Calculated properties

CuPt-ordered GaAlAs2 (R3m), (11-20) surface, 6.0 Å film
functional: revPBE+D3(BJ)
electron affinity χ: 4.73 eV

Ga2AlN3 (Imm2), (010) surface, 14.2 Å film
functional: PBE+D3(BJ)
electron affinity χ: 3.68 eV

Ge$_2$Si$_3$ (No. 12), (001) face, 10.7 Å layer with hydrogen surface passivation
functional: HSE06@PBE
electron affinity χ: 3.30 eV

CdI2-type PtO$_2$, two-dimensional structure, 5-layer-thick film
functional: HSE06@PBE
electron affinity χ: 5.23 eV

HAlO$_2$ (No. 205), (001) face, slab thickness = 7.1 Å
functional: PBE
electron affinity χ: 2.77 eV

BN (No. 187), two-dimensional structure, 1L
functional: rev-vdW-DF2
electron affinity χ: 1.68 eV
experimental value: BN (cubic, F-43m): electron affinity -0.3 eV

SnSe$_2$, neutral antisite Sn on the Se sublattice ($\mathrm{Sn_{Se}}$) in a sheet, in-plane strain ε$_{xx}$ = ε$_{yy}$ = +0.5%, 36 atoms per cell
functional: PBE
remark: doubtful
electron affinity χ: 5.19 eV

InAlO$_3$ (No. 194), (10$\bar{1}$0) face, slab thickness = 11.3 Å
functional: r2SCAN+rVV10
electron affinity χ: 3.88 eV